DFT results

With r2SCAN+rVV10, we obtain for the reaction BH3(g) → BH2* + H* (dissociative adsorption) at neighbouring atoms of two dimers in one row (bare Si and bare Si) on clean Si(001)-2×1 (2.36 nm² cell) (remark: not checked against measurements) a reactant adsorption energy (negative if bound) of -2.19 eV and a reaction energy ΔE, separated reactants → product, at the most favorable site found of -2.64 eV.